DFT results

## beta-Ga₂O₃ (C2/m, #12), Li-F pair (Li(Ga)–F(O)), charge +1, spin 1, on the Ga site with 4 O at a mean 1.84 Å and the O site with 3 Ga at a mean 1.91 Å, about Cs symmetry, nucleus: Ga with 4 O at 1.82 to 1.89 Å, 1.89 Å from the atom with the most spin, mean of 2 alike
r2SCAN on HSE06 geometries results
remark: the sign means little, as η is near 1
⁶⁹Ga quadrupole coupling constant: 20.9 MHz

## α-GaN, Ge-Fe pair (Ge(Ga)–Fe(Ga)), charge +1, spin 5/2, about Cs symmetry, nucleus: Ga with 4 N at 1.93 to 1.99 Å, 3.18 Å from the atom with the most spin, mean of 2 alike
HSE06 results
⁶⁹Ga quadrupole coupling constant: 12.8 MHz
η_EFG: 0.42
N↑ − N↓ in the atom's Voronoi cell: 0.009 electrons
l = 0 projected spin population in the atom's PAW sphere: 0.002 electrons
p-orbital spin population in the atom's PAW sphere: 0.005 electrons
d contribution to the site's PAW-sphere spin magnetisation: 0.004 electrons